At the PBE0-D3(BJ) level, the gas-phase reaction WOF4 → WOF3 + F shows a r(W-F), leaving ligand, reactant geometry of 1.843 angstrom, a total WMBO to the leaving ligand of 0.77, a relaxed force constant of the cleaved bond, before cleavage of 486 N/m, a QTAIM charge of the leaving ligand in the reactant of -0.62 e and an electronic dissociation energy with fragments kept at their geometries in the reactant of 599 kJ/mol. At the ωB97M-V//ωB97X-D3(BJ) level, the gas-phase dissociative ionization e⁻ + InMe(NiPr2) → In(NiPr2)⁺ + CH3 + 2 e⁻ (remark: not checked against measurements) shows a thermochemical threshold E_th(0 K) of 7.43 eV. At the ωB97X-D3(BJ) level, gaseous Ni(allyl)2 (name: bis(allyl)nickel) shows a zero point energy (ZPE) of 3.872 eV. According to PBEsol at r2SCAN's lattice, the hydrogen–copper complex (Hᵢ–Cu_Zn) in ZnO (charge 0, Cs symmetry, local vibrational mode: the 2nd highest of 4, a bend or wag of H across its bond to O) has a harmonic wavenumber of 806 1/cm. At the r2SCAN+rVV10 level, hexafluoroacetylacetone (enol) adsorbed on bare RuO2(110) (coverage 0.85 per nm², intact) (remark: this method missed its lab check; the slab's magnetism is unchecked; the slab's magnetism is probably much exaggerated; at best metastable, as a reacted form is lower in r2SCAN+rVV10) shows an E_ad (negative values indicate attraction to the surface) of -2.46 eV. At the ωB97M-V//r2SCAN+rVV10 level, the reaction O-[C6H11]* + Ru(EtCp)2 → O-Ru(EtCp)* + [C6H11]EtCp (Ru(EtCp)2 = bis(ethylcyclopentadienyl)ruthenium) at a full inhibitor layer of 3-hexyne (bound by hexyne + H* → C6H11*; 3.0 per nm²), less one molecule per cell, on hydroxylated (1̄11) surface of monoclinic ZrO₂, with 4.5 bridging OH groups per nm² (1.33 nm² cell) (remark: not checked against measurements; other bonds change too; the reference layer relaxed to a lower form) shows an E(adsorbed products) − E(separated reactants) of 1.94 eV. According to ωB97M-V/SMD//B3LYP-D4, the aqueous cleavage of the Si-C bond of Si(OH)3-C≡CH (a cluster model of a low-k film, as made or after a plasma) by HF2⁻ (3 further explicit waters, etchant at 1 mol/L, an alternative to the lowest path found, associative path) (remark: this method missed its lab check) has a Gibbs free energy of activation ΔG‡ at 25 °C for the greatest climb from the reactants or any previously reached minimum of 59.7 kJ/mol. According to r2SCAN on r2SCAN+rVV10 geometries, one H2 molecule in a-SiO₂ (1 OH per 6 Si, Si₃₆O₇₅H₆ supercell) (at one cell's lowest site, centred 2.58 Å from the nearest atom of the undisturbed glass, closest contact H to H 2.48 Å) (remark: not checked against measurements; the glass is a bond-switching model) has an incorporation energy relative to the isolated gas species (negative if bound) of -0.04 eV. At the PBE0-D3(BJ) level, the gas-phase reaction ReF6 + NH3 → ReF5(NH2) + HF (remark: not checked against measurements; spin-orbit coupling is treated only roughly) shows an enthalpy of reaction at 298 K of -23.0 kJ/mol and a ΔS_rxn at 298 K and 1 bar of -4 J/(mol K). According to PBE0-D3(BJ), gaseous ZrF3 has a permanent electric dipole moment of 0.00 D, a HOMO energy of -5.88 eV, a calculated HOMO-LUMO gap (E_LUMO − E_HOMO) of 3.57 eV, a zero-point energy of 14.1 kJ/mol and a standard molar entropy S°_m(298 K) of 312 J/(mol K). According to DFT-PBEsol, the Σ = 33 (441)[11̄0] symmetrical tilt GB in CsCl-type RhAl (remark: not checked against measurements) has a separation work of 3.03 J/m2. According to DFT-PBEsol, Sc-doped antipolar orthorhombic Pbca HfO₂ with 6.25% Sc on the cation sites and 1.56% charge-compensating O vacancies on the O sites (clamped to the polar phase's (001) plane at -3% biaxial strain, in its own lowest orientation, one quasi-random Hf30Sc2O63 cell) (remark: not checked against measurements) has a smallest pseudocubic lattice constant of 4.867 angstrom, an intermediate pseudo-cubic cell parameter of 5.064 angstrom and a pseudocubic long-axis length of 5.261 angstrom. At the ωB97M-V//r2SCAN+rVV10 level, the ligand transfer F* + Si(CH3)4 → CH3* + SiF(CH3)3, which hands CH3 to a top Y atom (originally bonded to 3 O and 3 F) on fluorine-terminated bixbyite-type Y₂O₃(111) with a F surface density of 3.1 nm⁻² (1.94 nm² cell) (remark: not checked against measurements) shows an E_ads before reaction (negative = bound) of -0.50 eV, an energy of reaction between the separated reactants and the separated products of 1.34 eV, a reaction energy with products still adsorbed, relative to the separated reactants of 0.31 eV and an energy to desorb the gaseous product of 1.02 eV. At the r2SCAN-D4//ωB97X-D3(BJ) level, gaseous Ni(CO)(PH3) (name: carbonyl(phosphine)nickel) (remark: not checked against measurements; the double hybrid and the other functionals disagree) shows a vertical ionisation energy (VIE) of 7.34 eV and an adiabatic ionisation potential (AIP) of 7.25 eV. According to DFT-r2SCAN, an extra Rh atom in amorphous Ru80P20 (relaxed from the largest voids, mean over sites) (remark: not checked against measurements; a learned potential made the glass; some hops don't start from their lowest state; other atoms move most in some hops; some hops end in hardly any well) has an E_sol at the saddle point of the easiest hop, referenced to bulk Rh of 1.57 eV. At the a collision-limit estimate on r2SCAN-D4//PBE0-D3(BJ) level, the gas-phase reaction Mg(acac)2(NH2Me) → Mg(acac)2 + MeNH2 (acac: acetylacetonato) (remark: not checked against measurements) shows a log10 of the upper limit to the high-pressure-limit rate constant (s⁻¹) at 200 °C of 10.5, a log10 of the upper limit to the high-pressure-limit rate constant (s⁻¹) at 300 °C of 11.7 and a log10 of the upper limit to the high-pressure-limit rate constant (s⁻¹) at 400 °C of 12.6. At the PBE0-D3(BJ)//ωB97X-D3(BJ) level, the reactant adduct in the vapor-phase protolysis step SiH₃N(CH₃)₂ + HCl → SiH₃Cl + HN(CH₃)₂ (singlet) (remark: not checked against measurements) shows a ΔH(298 K) relative to separated reactants of -38.7 kJ/mol. According to DFT-PBEsol, hexagonal LaRh₃Si₂ (No. 191) (remark: not checked against measurements; the lattice has imaginary phonons at 295 K in one or more functionals) has a product of bulk resistivity and electron mean free path for current along a, with constant mean free path of 39.8 ×10⁻¹⁶ Ω m², a resistivity–mean free path product for transport along c, constant-λ approximation of 7.67 ×10⁻¹⁶ Ω m² and a product of bulk resistivity and electron mean free path, averaged over current directions, with constant mean free path of 16.6 ×10⁻¹⁶ Ω m². According to HSE06 on r2SCAN geometries, an O atom (bonded to 2 In and 1 Ga; 3.40 Å from the defect) at an O vacancy holding one H (charge +1; as H on metal; the missing O was bonded to 2 In and 1 Zn; nearest metals In at 1.9 Å, In at 2.2 Å, Zn at 3.0 Å, Ga at 3.2 Å and In at 3.7 Å) in amorphous In-Ga-Zn oxide (In:Ga:Zn = 3:1:1) (remark: such values missed their lab check; a learned potential made the glass; includes a lasting rearrangement of the glass) has an oxygen-17 quadrupolar coupling C_Q of 4.84 MHz. At the TASK on r2SCAN geometries level, Si₃Ge (P-4m2) doped with aluminum to 3.8×10²⁰ cm⁻³ (3.12% of the germanium sites) (ordered alloy, periodic array of neutral dopants, at the undoped r2SCAN lattice, no spin-orbit coupling) (remark: not checked against measurements) shows a depth of the Fermi level below the VBM of 0.202 eV and an energy difference between the conduction band edge and the Fermi level (E_c − E_F) of 0.925 eV. According to scalar-relativistic r2SCAN, an isolated pair of neutral N and Ti atoms (lowest electronic state found, spin-unrestricted) has a net number of unpaired electrons at 0.1 Å of 1, a net number of unpaired electrons at 0.125 Å of 1, a net number of unpaired electrons at 0.15 Å of 1, a net number of unpaired electrons at 0.2 Å of 1, a net number of unpaired electrons at 0.25 Å of 1 and a net number of unpaired electrons at 0.3 Å of 1. At the PBE0-D3(BJ)//ωB97X-D3(BJ) level, the gas-phase protolysis Ir(EtCp)(cod) + HCl → Ir(cod)Cl + EtCpH (EtCpH: 1-ethylcyclopentadiene, cod: 1,5-cyclooctadiene) (remark: the same calculation in ωB97M-V missed its lab check on activation energies; the saddle lies below the separated products) shows an activation enthalpy at 298 K relative to the separated reactants on the singlet surface of 85.9 kJ/mol. According to r2SCAN+rVV10, an isolated Co adatom on Mo(110) whose top layer contains Al at a fraction of 1/4 (remark: functionals disagree on its spin; the added element's arrangement is assumed) has a minimum adatom–Mo distance in the ground-state adsorption geometry of 2.40 angstrom, an adatom height at the lowest-energy site, relative to the outermost atom of the clean surface of 1.57 angstrom, a Bader charge at the preferred adsorption site of -0.32 e and an unsigned Hirshfeld spin moment of the adatom in its ground-state adsorption site of 2.03 Bohr magnetons. At the CCSD(T)//ωB97X-D3(BJ) level, the gas-phase DI channel e⁻ + SnFBr₃ → 2e⁻ + SnBr₃⁺ + F (remark: not checked against measurements) shows a thermochemical threshold E_th(0 K) of 12.85 eV. At the HSE06 on r2SCAN geometries level, Ga dopant on the Si lattice site at the positive (interstitial) Frank partial in cubic Si (No. 227) (Burgers vector 1/3⟨111⟩, line along ⟨110⟩, fault plane (111), core structure: 5/7 ring, with every atom fourfold, one defect per 15.4 Å of line) (remark: the same calculation in r2SCAN missed its lab check) shows a dislocation binding energy of the defect with charge -1, positive if attractive of 0.53 eV. At the r2SCAN on HSE06 geometries level, carbon at the aluminum position (CAl) in alpha-Al₂O₃ (No. 167) (charge +3, spin 1, about C1 symmetry, nucleus: Al with 6 O at 1.84 to 2.03 Å, 2.0 Å from the atom with the most spin) shows a ²⁷Al quadrupolar coupling constant of 4.75 MHz and a spin density integrated over the atom's Voronoi cell of -0.011 electrons. According to ωB97M-V//ωB97X-D3(BJ), the gas-phase dissociative ionization e⁻ + PtOCl2 → PtCl2⁺ + O + 2 e⁻ (remark: not checked against measurements; a ground state's spin is unsure) has a thermochemical threshold E_th(0 K) of 12.90 eV. At the rev-vdW-DF2 level, a 6-atom Ag cluster on graphene (lowest form found, unreacted with the surface) (remark: the same calculation in r2SCAN+rVV10 missed its lab check) shows a binding energy per atom relative to isolated adatoms (positive = bound) of 1.41 eV, an E_form per atom (vs. bulk metal) of 1.18 eV, a cohesive energy per atom of the adsorbed cluster, including its bonding to the surface, vs. free atoms (positive = bound) of 1.59 eV, a fragmentation energy, N → 4 + 2 atoms, both fragments adsorbed of 2.01 eV and a fragmentation energy, N → 3 + 3 atoms, both fragments adsorbed of 2.86 eV. According to r2SCAN-D4//ωB97X-D3(BJ), gaseous Ga(NCO)3 (name: tris(isocyanato)gallium) (remark: not checked against measurements) has a vertical ionisation energy (VIE) of 10.50 eV, an adiabatic ionisation potential (AIP) of 10.56 eV, a vertical first electron affinity of 0.52 eV, an adiabatic electron affinity (AEA) of 2.23 eV and a vertical detachment energy (VDE) of the anion of 3.48 eV. According to DFT-r2SCAN, the Σ31 (7-32)[11-2] symmetric tilt grain boundary in fcc Rh has a r_void,max (void center to nearest nucleus) of 2.13 angstrom. According to r2SCAN with HSE06 band edges, interstitial Mn in rutile TiO2 (P42/mnm) (remark: a lower state may be missing; less sure for a partly filled d or f shell; a charge may not be stable; an unsure finite-size correction; the host's gap is unsure) has a (7+/6+) thermodynamic transition level above the valence band edge of 0.06 eV and a (7+/6+) thermodynamic transition level below the conduction band edge of 3.31 eV. At the RPBE on rescaled rev-vdW-DF2 geometries level, F substituting for one Nb atom at a depth of 2.2 Å in Nb(110) (F relaxes off the site) (remark: the same calculation in rev-vdW-DF2 missed its lab check on pure metals) shows a substitution energy ΔE_sub (F source: HF gas minus 0.5 H₂, Nb sink: solid Nb) of 2.37 eV and a ΔE_seg (this site minus the equivalent site at 4.6 Å depth) of 0.20 eV.